crystal  system  theory  remark  principal ¹³⁹La hyperfine coupling of smallest magnitude [MHz]  ¹³⁹La A-tensor principal component (intermediate in magnitude) [MHz]  largest-magnitude principal value of the HFC tensor A(¹³⁹La) [MHz]
A-La₂O₃  vacancy on the La sublattice complexed with Si incorporated on the La sublattice, charge -1, spin 1/2, about C1 symmetry, nucleus: La with 7 O at 2.36 to 2.88 Å, 4.56 Å from the atom with the most spin  HSE06  this charge is never the stable one; the isotropic part lacks core polarization  18.3  18.6  34.7